r2SCAN meta-GGA predicts that trigonal Al₂AsSb(112̄0) [P3m1] (d_slab = 6.3 Å) has an average distance from each atom to its closest neighbor of 2.488 Å, a slab thickness between the outermost nuclei of 4.875 Å and a shortest interatomic distance of 2.408 Å.
PBE+D3(BJ) predicts that monoclinic Sn₂S₃Se [Pm] has a formation energy from the elements of -0.48 eV per atom.
DFT (PBEsol) gives a neutral N vacancy in Zr2N [P42/mnm] (24-atom cell) an average displacement of first-nearest-neighbor atoms away from the defect site of 0.049 Å and a greatest distance moved by any host atom of 0.087 Å.
DFT (PBE) predicts that the (11-20) surface of PbSiGe2 [R3m] (8.5 Å film) (remark: doubtful) has an electronic density of states near the Fermi level (within about 0.2 eV) of 0.230 states/eV per atom.
DFT (PBEsol) predicts that orthorhombic CoFeB(110) [Fmmm] (d_slab = 5.3 Å) has a work function φ of 4.54 eV.
r2SCAN meta-GGA gives Br replacing S (site 2 of 2) in α-NaS (16.7% Br substitution) (remark: doubtful) a total spin magnetic moment of the cell of 0.200 Bohr magnetons and a largest local spin magnetic moment μ_spin of 0.097 Bohr magnetons.
EAM (force field) gives trigonal PdCoNi(112̄0) [P3m1] (d_slab = 5.3 Å) a specific surface energy of 1.88 J m-2.
MACE-MPA-0 (machine-learned potential) predicts that orthorhombic Nb₂TaN₃ [Amm2] has a volume per atom of 10.9 Å³ per atom.
MACE-MPA-0 (machine-learned potential) gives O replacing N (site 2 of 2) in trigonal NbTaN [P31m] (on 1 of 9 sublattice sites) a substitution energy E_sub of 0.21 eV.
r2SCAN meta-GGA gives trigonal ZrRbKF₆ [P3̄m1] a ρ of 3.708 g/cm³, an average distance from each atom to its closest neighbor of 2.193 Å, an a-axis lattice constant of 6.039 Å, a length of lattice vector c of 9.352 Å and a mean interatomic distance between potassium and its 12 nearest neighbouring atoms of 2.991 Å.
DFT (PBEsol) gives orthorhombic BaSi(001) [Cmcm] (d_slab = 4.1 Å) a specific surface energy of 0.63 J m-2.
When undoped Ga0.5In0.5P (alloy, F-43m) is measured, the band gap is 1.9 eV (298 K, direct, random alloy (disordered Ga/In)). HSE06 hybrid DFT predicts that a neutral P vacancy (next to 3 Ga and 1 In) in InGaP2 [P3m1] (36-atom cell) has a theoretical largest gap near EF of 0.720 eV, a theoretical E_gap (HOMO-LUMO) of 0.000 eV and a largest local spin magnetic moment μ_spin of 0.059 Bohr magnetons.
DFT (PBEsol) gives monoclinic V₂MnO₆ [C2/m] a largest local spin magnetic moment μ_spin of 3.640 Bohr magnetons.
DFT (PBEsol) gives a neutral Rb monovacancy in antifluorite Rb₂Te [Fm3̄m] (periodic cell with 24 atoms) a total spin magnetic moment of the cell of 1 Bohr magnetons and a largest local spin magnetic moment μ_spin of 0.072 Bohr magnetons.
r2SCAN+rVV10 gives rhombohedral TaS₂ [R3̄m] a theoretical VBM–CBM gap of 0.00 eV.
Measurements on Si0.5Ge0.5 (alloy, amorphous) find an optical gap of 1.43 eV (film, hydrogenated a-Si,Ge:H, about 50 at.% Ge, magnetron sputtered, Tauc plot). HSE06 hybrid DFT gives zinc-blende SiGe [F4̄3m] a theoretical VBM–CBM gap of 1.17 eV.
DFT (PBE) predicts that MoPtNi [Imm2] (remark: doubtful: it includes the strain energy of another functional's geometry) has a formation energy from the elements of -0.23 eV per atom.
DFT (PBEsol) gives cubic Cd₄Te₃Se [P4̄3m] a compression modulus of 44 GPa.
DFT (PBE) predicts that monoclinic Na₅Cl₃I₂(100) [C2/m] (d_slab = 12.3 Å) has an electron affinity χ of 2.96 eV.
r2SCAN+D3(BJ) gives a sheet of AgP2BiSe6 [R-3] (2 layers) an ionization potential (IP) of 5.73 eV.
optB88-vdW gives a 2D slab of rhombohedral ZrTiNTe₂ [R3m] (1 ML) an electronic density of states near the Fermi level (within about 0.2 eV) of 0.406 states/eV per atom.
DFT (PBE) gives trigonal InSb [P3m1] an a-axis lattice constant of 4.681 Å and a length of lattice vector c of 7.700 Å.
PBEsol+D3 gives a neutral O monovacancy (next to 1 Ge and 2 Si) in orthorhombic GeSiO₄ [Cmmm] (+2% biaxial strain in the (001) plane ({001} in the parent tetragonal cell), 24-atom supercell, referenced to the pure elements) (remark: doubtful: it includes the strain energy of another functional's geometry) a formation enthalpy of 4.68 eV.
DFT (PBEsol) predicts that cubic Cd₃Pd(111) [Pm3̄m] (d_slab = 7.2 Å) has a specific surface energy of 0.77 J m-2.